Formula, System, Functional, Remark, Result
"Si(100)-(2×1), with one NH2 and one H on each dimer, and every NH2 on the same side of the row", "etch step (*Si)2(*SiH)Si(NH2) + HBr(g) → (*Si)2(*SiH)SiBr + NH3(g) (HBr replacing NH2), 1.18 nm² cell", r²SCAN+rVV10, -, "change in supercell dipole along the outward surface normal, from the pre-reaction surface to the post-reaction surface free of gaseous products -0.17 e Å"
hydroxylated alpha-phase Al₂O₃ (0001) with 15.3 × 10¹⁴ bridging OH groups per cm², "C atom (in C4H12NSi; bonded to 3 H and Si; one of 2 alike) of the adsorbed product of the step O-H* + SiMe2(NMe2)2 → O-SiMe2(NMe2)* + HNMe2, adsorbate coverage of 0.73 per nm²", r²SCAN+rVV10, the product may have lower forms, C–H bond length 1.09 Å; C–Si bond length 1.87 Å; height relative to the topmost heavy atom of the surface before adsorption 2.6 Å